When CH3C(O)CHC(CH2)O adsorbed on Al/Co-terminated CoAl(110) is calculated with rev-vdW-DF2, the minimum adsorbate–surface C–Co distance is 2.05 angstrom, the minimum adsorbate–surface C–Al distance is 2.49 angstrom, the minimum adsorbate–surface O–Al distance is 1.84 angstrom, the minimum adsorbate–surface O–Co distance is 2.11 angstrom, the max. C-C bond length (adsorbate) is 1.51 angstrom and the length of the longest C-O bond within the adsorbed species is 1.41 angstrom.

We ran rev-vdW-DF2 on CH2CC adsorbed on Co(0001) and found that its minimum adsorbate–surface C–Co distance is 1.85 angstrom, its max. C-C bond length (adsorbate) is 1.42 angstrom and its intramolecular C–H bond length of the adsorbed species is 1.09 angstrom.

We ran rev-vdW-DF2 on CNH adsorbed on Si-terminated CoSi2(111) and found that its minimum adsorbate–surface C–Co distance is 1.77 angstrom, its intramolecular C–N bond length of the adsorbed species is 1.20 angstrom and its intramolecular N–H bond length of the adsorbed species is 1.01 angstrom.

We ran rev-vdW-DF2 on SiCl2OC(CH3)(CHC(CH3)(O))/CoSi(100) (Co/Si termination) and found that its minimum adsorbate–surface C–Co distance is 2.10 angstrom, its minimum adsorbate–surface O–Si distance is 1.71 angstrom, its minimum adsorbate–surface Si–Co distance is 2.21 angstrom, its max. C-C bond length (adsorbate) is 1.51 angstrom, its length of the longest C-O bond within the adsorbed species is 1.41 angstrom and its intramolecular O–Si bond length of the adsorbed species is 1.76 angstrom.